First-principles data

r2SCAN+D3(BJ)-ATM+SOC run on Au4 Ba1 In6 (space group P-6m2) (remark: doubtful) finished: density of states within about 0.4 eV of the Fermi energy = 0.362 states/eV per atom
r2SCAN run on C5 Hf2 Nb3 (space group C2/m), point defect W_Nb (site 2 of 2), site fraction 1/9 finished: density of states within about 0.4 eV of the Fermi energy = 0.281 states/eV per atom
r2SCAN+rVV10 run on YCu4Ga8 (space group C2/m), neutral Ga vacancy (site 3 of 4), 26-atom cell finished: density of states within about 0.4 eV of the Fermi energy = 0.275 states/eV per atom
r2SCAN run on Sn3Ge7Si2 (space group C2), neutral Ge vacancy (site 6 of 6), 36-atom cell finished: density of states within about 0.4 eV of the Fermi energy = 0.180 states/eV per atom
N12 run on As6 Os5 Ru4 (space group R3) finished: density of states within about 0.4 eV of the Fermi energy = 0.735 states/eV per atom
r2SCAN run on Co6 Ni5 (space group P-1) finished: density of states within about 0.4 eV of the Fermi energy = 0.923 states/eV per atom, degree of spin polarisation around E_F = -70.40 %, largest on-site spin moment = 1.985 Bohr magnetons
HSE06 run on Ge3 La1 Pt1 (space group P2/m), point defect Al_Ge (site 2 of 3), with 8.33% aluminum finished: density of states within about 0.4 eV of the Fermi energy = 0.272 states/eV per atom
HISS run on Sn3 Ti5 (space group P63/mcm) finished: density of states within about 0.4 eV of the Fermi energy = 0.443 states/eV per atom
r2SCAN+SOC run on Hf3Zr2CN4 (space group R3m), neutral Zr vacancy (site 1 of 2), 30-atom cell finished: density of states within about 0.4 eV of the Fermi energy = 0.234 states/eV per atom
HSE06 run on Ca1 Cu12 (space group C2/m), point defect C_i^0, supercell of 26 atoms finished: density of states within about 0.4 eV of the Fermi energy = 0.250 states/eV per atom
BEEF-vdW run on Co1 La1 Pd1 Sb2 (space group Cmme), point defect Ni_Co, site fraction 1/6 finished: density of states within about 0.4 eV of the Fermi energy = 0.529 states/eV per atom
OFR2 run on B2 Ni7 Sc3 (space group C2/m), point defect N_i^0, supercell of 36 atoms finished: density of states within about 0.4 eV of the Fermi energy = 0.538 states/eV per atom
r2SCAN+SOC run on post-perovskite CaIrO3, Bi substituting for Ir, 1 in 6 finished: density of states within about 0.4 eV of the Fermi energy = 0.381 states/eV per atom
PBEsol run on Ti5C4O (space group R-3m), neutral C vacancy (site 2 of 2), 40-atom cell finished: density of states within about 0.4 eV of the Fermi energy = 0.333 states/eV per atom
HSE06 run on B3 Ir3 Ni1 (space group R-3), point defect Ni_Ir^0, supercell of 28 atoms finished: density of states within about 0.4 eV of the Fermi energy = 0.275 states/eV per atom
r2SCAN+SOC run on Ca1 La1 Pt4 Sn2 (space group P-6m2), point defect V_La^0, supercell of 32 atoms finished: density of states within about 0.4 eV of the Fermi energy = 0.452 states/eV per atom